{"formula": "Ru2SbAs3", "sg": "Pm", "xc": "r2SCAN", "remark": "without LO-TO splitting", "top optical phonon [cm⁻¹]": 296}
{"formula": "monoclinic BiCsSiS4", "sg": "No. 14", "xc": "r2SCAN+rVV10", "highest phonon frequency [cm-1]": 579, "highest longitudinal phonon frequency at gamma [cm-1]": 578, "mean phonon frequency [cm-1]": 206, "Debye temperature of the mean phonon frequency [K]": 395, "widest phonon gap [cm-1]": 101, "zero point energy [meV/atom]": 38.3}
{"formula": "TiW3", "sg": "Fm-3m", "xc": "r2SCAN", "superconducting gap [meV]": 0.025, "London penetration depth [nm]": 31, "coherence length [nm]": 4000, "Sommerfeld coefficient with phonon enhancement [mJ/(K² mol of formula units)]": 10, "states of both spins at Fermi level [per eV per atom]": 0.78, "plasma energy [eV]": 7.4}
{"formula": "rhombohedral CrNiF6", "sg": "No. 148", "xc": "r2SCAN+U", "remark": "without LO-TO splitting", "top optical phonon [cm⁻¹]": 633}